Calculated properties

When YB12 (Fm-3m) is calculated with r2SCAN, the density is 3.46 g/cm³, the energy above competing phases is -11 meV/atom, the cohesive energy is 6.30 eV/atom and the states at Fermi level is 0.07 per eV per atom. In experiments on YB12 (Fm-3m), the density is 3.444 g/cm³ (UB12 type, powder, X-ray density).